r2SCAN+rVV10 run on UI3Br in Cmcm finished: magnetic moment = 0.00 μB per atom
r2SCAN+U+rVV10 run on Rb3PbCr2Br9 in #8 finished: magnetic moment = 0.53 μB per atom
r2SCAN run on Y3Ga3Al2 in #63 finished: magnetic moment = 0.14 μB per atom
r2SCAN+rVV10 run on Na3Sr2EuSb2As in #38 finished: magnetic moment = 0.78 μB per atom